First-principles data

the reaction CH3OH* → CH3O* + H* on Ru(0001) precovered with 5.9 O per nm² (1.02 nm² cell) was studied in RPBE//rev-vdW-DF2 (remark: not checked against measurements), where its surface reaction energy ΔE, each adsorbate in its own cell equals 0.38 eV. Within RPBE//rev-vdW-DF2, the Langmuir–Hinshelwood step cyclo[C(O)CCH2CHCHCHCHCH](a) + O(a) → cyclo[C(O)CCH2CHCHCCHCH](a) + OH(a) over Rh(100) (remark: not checked against measurements) is found to have a surface reaction energy ΔE, each adsorbate in its own cell of -0.28 eV. the reaction AlI3* → AlI2* + I* on Al/Cu-terminated η2-CuAl(001) (axes b < c < a) was studied in r2SCAN+rVV10//rev-vdW-DF2 (remark: this method puts whole depositions too far uphill), where its surface reaction energy ΔE, each adsorbate in its own cell equals -0.01 eV. Within r2SCAN+rVV10//rev-vdW-DF2, the reaction Ir(C2H4)2(Cp)* → Ir(cyclo[CCHCHCHCH])(C2H4)2* + H* on Ir(100) (remark: this method puts whole depositions too far uphill; an adsorbate's ring lies on the surface, and has nearly left its metal) is found to have a surface reaction energy ΔE, each adsorbate in its own cell of -3.82 eV. AlH(CH3)2* → Al(CH3)2* + H* on θ-CuAl2(101) (Al/Cu-terminated) was studied in rev-vdW-DF2 (remark: this method puts whole depositions too far uphill), where its surface reaction energy ΔE, each adsorbate in its own cell equals -0.11 eV. Within optB88-vdW//rev-vdW-DF2, F atom transfer from adsorbed Al(CH3)2F to the Al-terminated NiAl(100) surface, leaving Al(CH3)2* (remark: this method puts whole depositions too far uphill) is found to have a surface reaction energy ΔE, each adsorbate in its own cell of -0.13 eV. The reaction O-H* + SiMe3(NHSiMe3) → O-SiMe3* + SiMe3(NH2) (first ligand exchange) on hydroxylated m-HfO2(-111), OH_t = 2.3 nm⁻² and OH_br = 2.3 nm⁻² (t = terminal, br = bridging) (cell cross-section 1.31 nm² parallel to the surface) was studied in RPBE//r2SCAN+rVV10 (remark: not checked against measurements; other bonds change too), where its reaction energy with both reactants and products at infinite separation equals -0.20 eV, its energy of the adsorbed products relative to the separated reactants, before desorption equals 0.05 eV and its E_des of the gaseous product equals -0.25 eV. Within r2SCAN+rVV10//rev-vdW-DF2, breakdown of SiFN(CH3)2 already adsorbed on Co/Si-terminated CoSi2(110) into N(CH3)2* and SiF* (remark: not checked against measurements; the surface itself rearranges) is found to have a surface reaction energy ΔE, each adsorbate in its own cell of -0.84 eV. the elementary step PH2* → PH* + H* at the Al/Ru-terminated (110) surface of RuAl was studied in r2SCAN+rVV10//rev-vdW-DF2 (remark: not checked against measurements; the slab's lower magnetic state isn't used), where its surface reaction energy ΔE, each adsorbate in its own cell equals -0.39 eV.